First-principles data

Within HSE06, on the structure from r2SCAN, of the electrons alone, at long wavelengths, K2Ti6O13 (potassium hexatitanate) (C2/m) is found to have a HSE06 refractive index of 1.920 and a HSE06-calculated refractive-index anisotropy Δn of 0.342.

K2TiS3 (C2/c) was studied in HSE06, on the structure from r2SCAN+rVV10, of the electrons alone, at long wavelengths, where its HSE06 refractive index equals 2.118 and its HSE06-calculated refractive-index anisotropy Δn equals 0.527.

NaLi3(BF4)4 (P2/m) was studied in HSE06, on the structure from r2SCAN, of the electrons alone, at long wavelengths, where its HSE06 refractive index equals 1.330 and its HSE06-calculated refractive-index anisotropy Δn equals 0.002.

AgScS2 (Fd-3m) was studied in HSE06, on the structure from r2SCAN+rVV10, of the electrons alone, at long wavelengths, where its HSE06 refractive index equals 2.695 and its HSE06-calculated refractive-index anisotropy Δn equals 0.000.

Within HSE06, on the structure from r2SCAN, of the electrons alone, at long wavelengths, KNO (P-1) is found to have a HSE06 refractive index of 1.565 and a HSE06-calculated refractive-index anisotropy Δn of 0.286.

AsPO4 (Cc) was studied in HSE06, on the structure from r2SCAN, of the electrons alone, at long wavelengths, where its HSE06 refractive index equals 1.766 and its HSE06-calculated refractive-index anisotropy Δn equals 0.195.

KNaSiF6 (potassium sodium hexafluorosilicate) (R3) was studied in HSE06, on the structure from r2SCAN, of the electrons alone, at long wavelengths, where its HSE06 refractive index equals 1.332 and its HSE06-calculated refractive-index anisotropy Δn equals 0.002.

ThAg2P2 (P-3m1) was studied in HSE06, on the structure from r2SCAN, of the electrons alone, where its HSE06 refractive index equals 3.674 and its HSE06-calculated refractive-index anisotropy Δn equals 0.117.

V2O5 (P4/n) was studied in HSE06, on the structure from r2SCAN, of the electrons alone, at long wavelengths, where its HSE06 refractive index equals 2.211 and its HSE06-calculated refractive-index anisotropy Δn equals 0.417. Measurements on V2O5 (Pmmn) find a refractive index of 2.42.

RbLiHfF6 (Pnma) was studied in HSE06, on the structure from r2SCAN, of the electrons alone, at long wavelengths, where its HSE06 refractive index equals 1.406 and its HSE06-calculated refractive-index anisotropy Δn equals 0.001.

Within HSE06, on the structure from r2SCAN, of the electrons alone, at long wavelengths, Cs2KLuF6 (Fm-3m) is found to have a HSE06 refractive index of 1.451 and a HSE06-calculated refractive-index anisotropy Δn of 0.000.

Cs2HgF4 (I4/mmm) was studied in HSE06, on the structure from r2SCAN, of the electrons alone, at long wavelengths, where its HSE06 refractive index equals 1.555 and its HSE06-calculated refractive-index anisotropy Δn equals 0.007.